Computed values

Within HSE06 hybrid DFT, a single Au atom adsorbed on a free-standing β-arsenene monolayer (remark: such sites, shapes and spins missed their lab check) is found to have a z(Au) − z(outer atomic plane), charge state q = 0 of 1.76 Å, a Bader charge of the Au atom in charge state 0 of -0.16 e, a total magnetic moment (spin only) in charge state -1 of 0.0 μ_B, an Au–As bond length to the nearest neighbor (q = -1) of 2.74 Å, a z(Au) − z(outer atomic plane), charge state q = -1 of 1.86 Å and a Bader charge of the Au atom in charge state -1 of -0.36 e.